1. GaAl7O12 in R-3, Cu on Ga's site: the study of a defect (r²SCAN, against HSE06's band edges) defect's formation energy in mid-gap, under the growth that favours it 0.28 eV
2. Ga2Se5 in C2/m, No. 12, Ni interstitial: the study of a defect (r²SCAN+rVV10, against HSE06's band edges) defect's formation energy in mid-gap, under the growth that favours it 1.66 eV, interstitial's formation energy in mid-gap, from its element 0.62 eV
3. CdZn4Te4Se in Imm2, No. 44, In-on-Cd substitution: the study of a defect (r²SCAN+rVV10, against HSE06's band edges, with one trapped carrier's self-interaction removed) defect's formation energy in mid-gap, under the growth that favours it 0.33 eV, defect's formation energy in mid-gap on its cheapest site, under the growth that favours it 0.33 eV
4. 4H-silicon carbide, Ge-on-Si substitution: the study of a defect (r²SCAN, against HSE06's band edges) defect's formation energy in mid-gap, under the growth that favours it 0.84 eV, defect's formation energy in mid-gap on its cheapest site, under the growth that favours it 0.84 eV